Computed values

According to r2SCAN, Cd substituting for Ga in Sc3NiGa2Al3 in P31m (1 in 6) has a lattice constant a of 6.666 Å, a lattice constant c of 4.036 Å, a mean distance from the doped site to its 9 nearest neighbours of 2.820 Å and a change in volume per atom of 1.506 %.